Simulation summary

According to DFT-PBEsol, Ti$_4$Zr$_4$Si$_3$Ge (I4mm, #107) has a heat of formation of -0.83 eV per atom. According to PET-OMat-S (machine-learned potential), WPtCu (P4/nmm) has a heat of formation of -0.15 eV per atom. At the PET-OMat-S (machine-learned potential) level, NiPtAgTa (I-4m2, #119) shows a heat of formation of -0.17 eV per atom. At the DFT-r2SCAN level, Al$_2$NP (P-4m2, #115) shows a heat of formation of -0.87 eV per atom. According to DFT-HSE06, Pd$_2$AuSbSn (P3m1, #156) (remark: doubtful: it includes the strain energy of another functional's geometry) has a heat of formation of -0.43 eV per atom. According to AM05, ZnCd$_6$Te$_7$ (R3m, #160) (remark: doubtful: it includes the strain energy of another functional's geometry) has a heat of formation of -0.40 eV per atom. According to DFT-PBEsol, AuZr$_2$Mg (P4mm, #99) has a heat of formation of -0.33 eV per atom. At the r2SCAN+D3(BJ) level, Pt5S3Se5Te2 (P3m1) shows a heat of formation of -0.42 eV per atom.